{"formula": "substrate-free HfO2 film with a thickness of 3 cation layers, cut parallel to the (111) plane of the polar Pca21 crystal", "case": "bulk polarization along c, pristine surfaces", "xc": "HSE06 on r2SCAN+rVV10 geometries", "remark": "not checked against measurements", "E(parent bulk) − E(monoclinic P21/c bulk) [meV per cation]": 72.4, "vacuum level of the positively polarized surface relative to the negatively polarized surface [eV]": -1.26}
{"formula": "free-standing ZrO2(111) (cubic P-43m parent phase, thickness of 5 cation layers)", "case": "bare slab, symmetry preserved", "xc": "one-shot HSE06 on r2SCAN+rVV10 orbitals and geometries", "remark": "not checked against measurements", "E(parent bulk) − E(monoclinic P21/c bulk) [meV per cation]": 126.6}